Crystal	Case	Functional	Remark	Thermochemical threshold energy at 0 K [eV]
gas-phase dissociative ionization e⁻ + Mo(CO)(CNMe) → Mo(CO) + CNMe⁺ + 2 e⁻	CNMe: methyl isocyanide	CCSD(T)//ωB97X-D3(BJ)	not checked against measurements; some of this molecule's thresholds have a large triples correction; a ground state's spin is unsure	13.05
CoF2⁻ formation through loss of neutral NH2 in DEA to gaseous CoF2(NH2)	-	CCSD(T)//ωB97X-D3(BJ)	not checked against measurements; spin-contaminated	-0.17